formula & system & functional & remark & result \\
\hline
amorphous HfO₂ with 6.7×10¹⁴ OH/cm² & tetrakis(dimethylamido)hafnium adsorbed on a full inhibitor layer of dichlorodimethylsilane (bound by SiMe2Cl2 + H* → SiC2H6Cl* + HCl; 3.3 per nm²), simulation cell cross-section 1.19 nm² & optB88-vdW//r²SCAN+rVV10 & not checked against measurements; one patch of a glass that a learned potential made & adsorption energy for molecular (undissociated) adsorption, negative if favourable -0.99 eV \\
TiN (100), bare & reaction Co(CO)3(NO) → O* + C3CoNO3*, surface cell area 1.16 nm², p = 10 Pa & transition-state theory on optB88-vdW//r²SCAN+rVV10 & r2SCAN+rVV10 missed its lab check on sticking probabilities; its electronic state is in doubt; other bonds change too; the adsorbed molecule has a nearly broken bond & base-10 logarithm of the per-site net rate in s⁻¹ at 150 °C, assuming no competing reactions 4.3; base-10 logarithm of the per-site net rate in s⁻¹ at 250 °C, assuming no competing reactions 4.2; base-10 logarithm of the per-site net rate in s⁻¹ at 350 °C, assuming no competing reactions 4.2; base-10 logarithm of the per-site net rate in s⁻¹ at 450 °C, assuming no competing reactions 4.2 \\